RPBE gives tungsten at a Σ3 (112)[1-10] symmetrical tilt grain boundary in face-centered cubic rhodium (1.41 solute atoms/nm²) (remark: the same calculation in r2SCAN missed its lab check; the solute's site lies off the boundary plane) a segregation energy at the most stable site, relative to the most stable site in bulk Rh (negative = bound) of 0.06 eV.
DD-RSH-CAM gives interstitial W (W_i) in rhombohedral barium titanate (remark: a lower state may be missing; an unsure finite-size correction; the guest may have taken a host atom's site; this method missed its lab check on levels) a zero-phonon energy for electron capture at a centre of charge +6 of 2.62 eV, a Franck–Condon relaxation energy on electron trapping by the +6 charge state of 1.67 eV, a vertical emission energy for radiative electron capture by the +6 state of 0.95 eV and a 300 K emission peak width (FWHM) for capture of a CBM electron by the +6 charge state of 0.80 eV.